According to HSE12s, a Ge-on-Ga substitution (Ge_Ga) (12-fold site) in Y-Cu-Ga compound YCu4Ga6 (P-6m2) (1 out of 18) has a DOS near EF (about ±0.4 eV) of 0.283 states/eV per atom.
According to PBEsol, a (110)-cut slab of Fr-Bi compound Fr3Bi (approximately 10 Å thick, with Li on the outermost Fr sites) (remark: doubtful) has a DOS near EF (about ±0.2 eV) of 0.658 states/eV per atom.
At the PBEsol level, Cu2GeS3(010) (Imm2) (11.0 Å thick film) (remark: doubtful) shows an electron work function of 4.76 eV.
According to r2SCAN, Al substituting for Zn (site 1 of 2) in MgTiRh4Zn2 (P4/mmm) (1 in 8) has an energy of substitution of -1.75 eV.
According to r²SCAN+SOC, a Ti-on-Zr substitution (Ti_Zr) in scandium hafnium zirconium nitride ScHfZr2N (P2/m) (1 out of 12) has a DOS near EF (about ±0.4 eV) of 0.844 states/eV per atom.
According to BLYP+D3(BJ), a neutral Te-on-I antisite defect (Te_I) in ordered GaTeBr0.5I0.5 (Cm) (36-atom simulation cell) has a net spin magnetisation per cell of 1 Bohr magnetons and a largest local magnetic moment (spin contribution) of 0.684 Bohr magnetons.
At the HSE06 level, the strontium calcium gallium silicide SrCaGaSi (Amm2) shows a DOS near EF (about ±0.4 eV) of 0.280 states/eV per atom.
According to rVV10, a neutral Sb monovacancy (V_Sb) in PSb (R3m) (32-atom cell, Sb-rich growth conditions) (remark: doubtful) has a formation energy of 1.94 eV.